Computed values

## B2 LuIr, relaxed using the r2SCAN functional
DFT (PBEsol) results
vF (Fermi-surface average): 5.99 ×10⁵ m/s

## gas-phase reaction SiEtF3 → SiEtF2 + F
PBE0-D3(BJ) results
bond strength as the dissociation enthalpy at T = 298 K: 656.2 kJ/mol
reaction entropy at 298 K and 1 bar: 146 J/(mol K)

## gaseous [B(NH2)3]2
PBE0-D3(BJ) results
B-N bond length (central atom to ligand): 1.424 Å
IAO charge on the central B: 0.45 e
QTAIM charge on the central B: 2.28 e
M···M distance (M = central atom): 4.329 Å

## amorphous In-Ga-O with In:Ga = 3:1, O atom (bonded to 2 In and 1 Ga; 3.38 Å from the defect) at an O vacancy holding one H (charge +1; as H on metal; the missing O was bonded to 2 In and 1 Ga; nearest metals Ga at 1.8 Å, In at 2.6 Å, In at 2.6 Å, Ga at 2.9 Å and In at 3.6 Å)
r2SCAN meta-GGA results
remark: such values missed their lab check; a learned potential made the glass
nuclear quadrupole coupling constant C_Q of ¹⁷O: 5.29 MHz
asymmetry parameter of the nuclear quadrupole interaction: 0.42

## tetragonal P42/nmc ZrO2 with Lu and Ta substituting 3.12% and 3.12% of the cations, respectively, zero external stress, random alloy modelled by one Zr30LuTaO64 SQS
r²SCAN+rVV10 results
effective number of nearest neighbors of Lu: 7.5
mean interatomic distance from Lu to its bonded neighbors: 2.266 Å
effective number of nearest neighbors of Zr: 6.7
mean interatomic distance from Zr to its bonded neighbors: 2.155 Å
effective number of nearest neighbors of Ta: 4.4
mean interatomic distance from Ta to its bonded neighbors: 1.940 Å

## gas-phase reaction SiMe3(NEt2) → SiMe3 + NEt2
PBE0-D3(BJ) results
Si-N bond length to the leaving ligand in the reactant: 1.729 Å
total WMBO to the leaving ligand: 0.85
reciprocal of the compliance constant of the bond that breaks: 401 N/m
Σq_Bader over the atoms of the leaving ligand, reactant state: -0.79 e
bond snapping energy (electronic, unrelaxed fragments): 400 kJ/mol

## the Si vacancy on Rh-terminated Pnma Rh2Si(100), ideal cut, lowest-energy termination
r2SCAN meta-GGA results
remark: this method missed its lab check on pure metals' adatoms
migration energy Em for motion along [010]: 1.61 eV
diffusion activation energy parallel to [010], including the defect formation energy, for the stoichiometric crystal at 300 °C: 2.22 eV
energy barrier to migration at right angles to [010]: 2.22 eV
sum of formation and migration energies for diffusion across [010], stoichiometric composition at 300 °C: 2.84 eV

## gas-phase dissociative ionization e⁻ + BH(NMe3) → BH + NMe3⁺ + 2 e⁻
CCSD(T)//ωB97X-D3(BJ) results
remark: not checked against measurements; a ground state's spin is unsure
reaction threshold energy from thermochemistry at 0 K: 8.87 eV